We ran r2SCAN meta-GGA on orthorhombic HfRh6In5 (#65) and found that its minimum hafnium–rhodium bond distance d_min is 2.77 Å and its minimum rhodium–indium bond distance d_min is 2.77 Å.